PBEsol+DMFT run on Co3PtNi2 [P2/m, No. 10], +2.25% [010] uniaxial strain finished: largest lasting moment of a d shell in the paramagnet = 1.160 μB, largest instantaneous moment of a d shell = 1.732 μB, mass enhancement of the quasiparticles = 2.571
PBEsol+DMFT run on Ru2NiAl3 [P4/mmm, No. 123], -1.6% [001] uniaxial strain finished: largest lasting moment of a d shell in the paramagnet = 0.073 μB, largest instantaneous moment of a d shell = 1.365 μB, mass enhancement of the quasiparticles = 1.166
PBEsol+DMFT run on Ba4CuNiF12 [C2/m, No. 12] finished: largest lasting moment of a d shell in the paramagnet = 1.917 μB, largest instantaneous moment of a d shell = 1.937 μB
PBEsol+DMFT run on Zr2CoN2 [I4/mmm, No. 139] finished: largest lasting moment of a d shell in the paramagnet = 0.478 μB, largest instantaneous moment of a d shell = 1.440 μB, mass enhancement of the quasiparticles = 2.009
PBEsol+DMFT run on La2Ni3MnGe4 [P-4m2, No. 115] finished: largest lasting moment of a d shell in the paramagnet = 3.205 μB, largest instantaneous moment of a d shell = 3.439 μB
PBEsol+DMFT run on ordered V3Ge0.5Si0.5 [Pm-3, No. 200], at 6 gigapascals finished: largest lasting moment of a d shell in the paramagnet = 0.278 μB, largest instantaneous moment of a d shell = 1.868 μB, mass enhancement of the quasiparticles = 1.301
PBEsol+DMFT run on Ta3Nb [Cmcm] finished: largest lasting moment of a d shell in the paramagnet = 0.115 μB, largest instantaneous moment of a d shell = 1.731 μB, mass enhancement of the quasiparticles = 1.028
PBEsol+DMFT run on Co2Pt2Ni3 [Cm, No. 8] finished: largest lasting moment of a d shell in the paramagnet = 1.393 μB, largest instantaneous moment of a d shell = 1.827 μB, mass enhancement of the quasiparticles = 2.795
PBEsol+DMFT run on ZrTaV2O6 [R3] finished: largest lasting moment of a d shell in the paramagnet = 2.614 μB, largest instantaneous moment of a d shell = 2.786 μB
PBEsol+DMFT run on V2Ti2O7 [Fd-3m, No. 227] finished: largest lasting moment of a d shell in the paramagnet = 2.004 μB, largest instantaneous moment of a d shell = 2.177 μB
PBEsol+DMFT run on NaLi2CrO4 [I-42m], at 7.5 GPa finished: largest lasting moment of a d shell in the paramagnet = 0.983 μB, largest instantaneous moment of a d shell = 1.804 μB, mass enhancement of the quasiparticles = 2.256
PBEsol+DMFT run on Fe2Rh8Zn2SnPb3 [I4/mmm, No. 139], +0.8% [001] uniaxial strain finished: largest lasting moment of a d shell in the paramagnet = 2.865 μB, largest instantaneous moment of a d shell = 2.984 μB
PBEsol+DMFT run on Mn2Co3Si [Cmmm] finished: largest lasting moment of a d shell in the paramagnet = 3.414 μB, largest instantaneous moment of a d shell = 3.600 μB
PBEsol+DMFT run on Cr8Pt [I4/mmm] finished: largest lasting moment of a d shell in the paramagnet = 0.235 μB, largest instantaneous moment of a d shell = 1.965 μB, mass enhancement of the quasiparticles = 1.270
PBEsol+DMFT run on Ni9GeSb2 [P4/mmm], -3% uniaxial strain along [001] finished: largest lasting moment of a d shell in the paramagnet = 0.098 μB, largest instantaneous moment of a d shell = 1.014 μB, mass enhancement of the quasiparticles = 1.435
PBEsol+DMFT run on Co2Pt7 [Fmmm] finished: largest lasting moment of a d shell in the paramagnet = 1.583 μB, largest instantaneous moment of a d shell = 1.918 μB, mass enhancement of the quasiparticles = 2.569
PBEsol+DMFT run on ordered MnCo2Si0.5Ge0.5 [P4/mmm, No. 123] finished: largest lasting moment of a d shell in the paramagnet = 3.400 μB, largest instantaneous moment of a d shell = 3.578 μB
PBEsol+DMFT run on Ag8Co [I4/mmm, No. 139] (remark: not the ground state) finished: largest lasting moment of a d shell in the paramagnet = 1.818 μB, largest instantaneous moment of a d shell = 1.920 μB
PBEsol+DMFT run on L12 CoPt3, biaxially strained by -1% in the (110) plane finished: largest lasting moment of a d shell in the paramagnet = 1.635 μB, largest instantaneous moment of a d shell = 1.924 μB, mass enhancement of the quasiparticles = 3.214
PBEsol+DMFT run on La2NiO4 [Cmce, No. 64], at 10 gigapascals finished: largest lasting moment of a d shell in the paramagnet = 1.768 μB, largest instantaneous moment of a d shell = 1.842 μB
PBEsol+DMFT run on TiFeCoSi [P4_2/mmc, No. 131] finished: largest lasting moment of a d shell in the paramagnet = 0.238 μB, largest instantaneous moment of a d shell = 1.671 μB, mass enhancement of the quasiparticles = 1.365
PBEsol+DMFT run on MgV3N [Pm-3m, No. 221] finished: largest lasting moment of a d shell in the paramagnet = 0.609 μB, largest instantaneous moment of a d shell = 2.025 μB, mass enhancement of the quasiparticles = 1.621
PBEsol+DMFT run on Nb3Au [Pm-3n, No. 223] finished: largest lasting moment of a d shell in the paramagnet = 0.209 μB, largest instantaneous moment of a d shell = 1.757 μB, mass enhancement of the quasiparticles = 1.167
PBEsol+DMFT run on ordered MnAl1.5Ga1.5 [C222, No. 21], biaxially strained by -2.4% in the (001) plane finished: largest lasting moment of a d shell in the paramagnet = 1.683 μB, largest instantaneous moment of a d shell = 2.404 μB
PBEsol+DMFT run on Sc4RhCo2Hg [R-3m, No. 166], biaxially strained by +2.4% in the (0001) plane finished: largest lasting moment of a d shell in the paramagnet = 0.445 μB, largest instantaneous moment of a d shell = 1.489 μB, mass enhancement of the quasiparticles = 1.514
PBEsol+DMFT run on NbSiSe [P4/nmm, No. 129], biaxially strained by -1.6% in the (001) plane finished: largest lasting moment of a d shell in the paramagnet = 0.077 μB, largest instantaneous moment of a d shell = 1.704 μB, mass enhancement of the quasiparticles = 1.092
PBEsol+DMFT run on Co3Ni [P6_3/mmc, No. 194], -1.6% [1-100] uniaxial strain finished: largest lasting moment of a d shell in the paramagnet = 0.851 μB, largest instantaneous moment of a d shell = 1.622 μB, mass enhancement of the quasiparticles = 2.299
PBEsol+DMFT run on Ti3O [R32, No. 155], using the Zr3O cell parameters finished: largest lasting moment of a d shell in the paramagnet = 0.269 μB, largest instantaneous moment of a d shell = 1.673 μB, mass enhancement of the quasiparticles = 1.399
PBEsol+DMFT run on CdMnOS [P4/nmm], on the lattice of CdCoOS finished: largest lasting moment of a d shell in the paramagnet = 4.638 μB, largest instantaneous moment of a d shell = 4.675 μB
PBEsol+DMFT run on PbGd2NiO5 [Immm, No. 71] finished: largest lasting moment of a d shell in the paramagnet = 1.823 μB, largest instantaneous moment of a d shell = 1.880 μB
PBEsol+DMFT run on Sc2IrCo [I4_1/amd, No. 141] finished: largest lasting moment of a d shell in the paramagnet = 0.269 μB, largest instantaneous moment of a d shell = 1.431 μB, mass enhancement of the quasiparticles = 1.422
PBEsol+DMFT run on VS [I4_1md, No. 109] finished: largest lasting moment of a d shell in the paramagnet = 0.330 μB, largest instantaneous moment of a d shell = 1.908 μB, mass enhancement of the quasiparticles = 1.381